Simulation summary

1. YAsTe (Pnma), at 600 K: r²SCAN+rVV10 cubic force at classical thermal amplitudes (% of harmonic) 22, four-phonon share of heat-carrying phonon scattering in per cent 9, wave-like tunneling share of κ_L in percent 6
2. ZrNiBa₂S₅ (Cmc2₁), at 600 K: r²SCAN+rVV10 cubic force at classical thermal amplitudes (% of harmonic) 28, four-phonon share of heat-carrying phonon scattering in per cent 19, wave-like tunneling share of κ_L in percent 24